Computed values

Formula & Space group & System & Theory & Remark & Directionally averaged hole effective mass (harmonic mean) [m0] \\
\hline
MgCu2F12 & P-4m2 & at 1 GPa & rev-vdW-DF2 & doubtful: the gap is so narrow that the bands may be inverted & 2.048 \\